DFT results

## rutile germanium dioxide (space group P42/mnm, No. 136), Mg at an interstitial site, q = +2
HSE06 hybrid DFT results
smallest eigenvalue of the on-site force-constant matrix of Mg: 7.9 eV/Å²
middle eigenvalue of the on-site force-constant matrix of Mg: 18.9 eV/Å²
on-site spring constant k_max of magnesium in the direction of greatest stiffness: 41.1 eV/Å²

## ZnTe (space group F-43m), Mg on Zn's site, neutral
r2SCAN meta-GGA results
isotropic on-site force constant of Mg: 5.6 eV/Å²